First-principles data

An In atom (neighbours O at 2.05, 2.08, 2.08, 2.25 and 2.41 Å; nearest metal Zn at 2.85 Å; 5.02 Å from the defect) at an O vacancy holding one H (charge 0; as H on metal; the missing O was bonded to 2 In, 1 Ga and 1 Zn; nearest metals Zn at 1.9 Å, Ga at 2.0 Å, In at 2.1 Å, In at 2.2 Å and Ga at 3.7 Å) in amorphous indium gallium zinc oxide with an atomic ratio of In:Ga:Zn = 3:1:2 was studied in r2SCAN meta-GGA (remark: a learned potential made the glass; it may ionize in a larger cell; this form is never the stable one in HSE06), where its s-channel spin population in the atom's projector augmented-wave sphere equals 0.004 electrons, its p-electron spin moment of the atom within its PAW sphere equals 0.000 electrons and its d spin density integrated over the atom's PAW sphere equals 0.000 electrons.

Within r²SCAN with semicore states, an O atom (bonded to 1 In and 3 Zn at 1.98 to 2.07 Å) in amorphous InGaZnO4 of low density (4.75 g/cm³) (defect-free, quenched sample 5) (remark: such values missed their lab check; a learned potential made the glass) is found to have a ¹⁷O quadrupolar coupling constant C_Q of 2.94 MHz.